Compound & System & Functional & Remark & Quadrupole coupling C_Q of ¹⁷O [MHz] \\
\hline
amorphous InGaZnO_x (In/Ga/Zn molar ratio 2/3/1) & O atom (bonded to 2 In, 1 Ga and 1 Zn at 1.93 to 2.40 Å), pristine, quenched model 7 & HSE06 on r2SCAN geometries & such values missed their lab check; a learned potential made the glass & -2.30 \\
amorphous InGaZnO_x (In/Ga/Zn molar ratio 3/2/1) & O atom (bonded to 2 Ga and 1 Zn at 1.83 to 2.04 Å), pristine, quenched model 7 & HSE06 on r2SCAN geometries & such values missed their lab check; a learned potential made the glass & 5.57 \\